Simulation summary

We ran MS1 on a sheet of Y₂CI₂ (P3̄m1, #164) (2 layers) and found that its hole mass (harmonic mean over directions) is 0.377 m_e.

We ran r2SCAN+rVV10 on a sheet of Ge₂ZrF₈ (C2/m, #12) (3 layers) (remark: doubtful) and found that its hole mass (harmonic mean over directions) is 1.715 m_e.

We ran r2SCAN+D3(BJ)-ATM on Ag₂SiAs₂ (I4̄2d, #122) and found that its hole mass (harmonic mean over directions) is 0.099 m_e.

We ran r²SCAN on Sr4PoS3 (Pm-3m) and found that its hole mass (harmonic mean over directions) is 0.417 m_e, its shear modulus (Hill average) is 29.36 GPa, its Young's modulus (Hill average) is 72.07 GPa, its highest zone-centre vibration of the computed cell is 188.2 cm⁻¹, its energy of mixing from SrPo and SrS in the Fm-3m structure is 127.2 meV/atom and its Poisson's ratio (Hill average) is 0.227.

We ran DFT-LDA on RbK₄F₅ (C2/m, #12) (remark: doubtful) and found that its hole mass (harmonic mean over directions) is 2.619 m_e.

When Li₃CuCl₄ (R3m, #160) is calculated with r²SCAN, the hole mass (harmonic mean over directions) is 1.714 m_e.

When Ag2InGaGeO6 (C2) is calculated with revTPSS, the hole mass (harmonic mean over directions) is 1.776 m_e.

When a sheet of PoBiBr (P3m1) (1 layer) is calculated with r2SCAN+D3(BJ) (remark: doubtful), the hole mass (harmonic mean over directions) is 0.501 m_e.

We ran GGA-PBEsol on BaLaAgS₃ (P2₁/m, #11) and found that its hole mass (harmonic mean over directions) is 0.691 m_e, its shear modulus (Hill average) is 31.46 GPa, its Young's modulus (Hill average) is 81.03 GPa, its Poisson's ratio (Hill average) is 0.288 and its longitudinal speed of sound in a polycrystal is 4.394 km/s.

We ran r²SCAN on Rb₂CuAuCl₆ (I4/mmm, #139) and found that its hole mass (harmonic mean over directions) is 0.293 m_e.

We ran HLE17 on CoAlCl6 (C2) (remark: doubtful) and found that its hole mass (harmonic mean over directions) is 4.215 m_e.

When CsInBiH (P3m1, #156) is calculated with r²SCAN (remark: doubtful: the gap is so narrow that the bands may be inverted), the hole mass (harmonic mean over directions) is 0.057 m_e.

When BeAg2SiTe2Se2 (C2) is calculated with HLE17, the hole mass (harmonic mean over directions) is 1.053 m_e and the median energy of the optical transitions is 5.156 eV.

When Cs₂PbSbH (P2₁/m, #11) is calculated with r2SCAN+rVV10, the hole mass (harmonic mean over directions) is 0.632 m_e.

When a sheet of SnZrBr₆ (C2/m, #12) (1 layer) is calculated with DFT-LDA, the hole mass (harmonic mean over directions) is 0.283 m_e.

When CaMoO4 (P4/nbm) is calculated with WC (remark: doubtful), the hole mass (harmonic mean over directions) is 1.996 m_e.

We ran GGA-PBEsol on SrCa₅Se₆ (C2/m, #12) and found that its hole mass (harmonic mean over directions) is 0.380 m_e, its shear modulus (Hill average) is 33.49 GPa, its Young's modulus (Hill average) is 82.35 GPa, its Poisson's ratio (Hill average) is 0.230 and its longitudinal speed of sound in a polycrystal is 4.852 km/s.

When Al₂SiTe (I4̄2d, #122) is calculated with TASK, the hole mass (harmonic mean over directions) is 0.301 m_e.

When Cs2LiCrBr6 (P-3m1) is calculated with r²SCAN, the hole mass (harmonic mean over directions) is 1.485 m_e and the largest spin moment on one atom is 3.034 μB.

When Ga2AlB2As5 (R3m) is calculated with r²SCAN, the hole mass (harmonic mean over directions) is 0.188 m_e.

When PbSn2S2Se (Cmc21) is calculated with GGA-PBEsol, the hole mass (harmonic mean over directions) is 0.645 m_e, the shear modulus (Hill average) is 21.35 GPa, the Young's modulus (Hill average) is 53.48 GPa, the Poisson's ratio (Hill average) is 0.253 and the longitudinal speed of sound in a polycrystal is 3.211 km/s.

We ran vdW-DF2 on W₂RuSe₄ (P1̄, #2) and found that its hole mass (harmonic mean over directions) is 0.828 m_e.

When MgZnAgF₅ (Cmc2₁, #36) is calculated with r²SCAN (remark: doubtful), the hole mass (harmonic mean over directions) is 4.175 m_e.

When GaAl₄P₄As (Imm2, #44) is calculated with PBEsol+D3(BJ), the hole mass (harmonic mean over directions) is 0.377 m_e.